Crystal & Space group & Theory & Boron 2p occupation number per atom & Band center ε_2p − EF of occupied B states [eV] & Oxygen 2p occupation number per atom & Band center ε_2p − EF of occupied O states [eV] \\
\hline
PbFe(BO3)2 & No. 148 & r2SCAN+U & 1.0 & -5.49 & 5.0 & -3.97 \\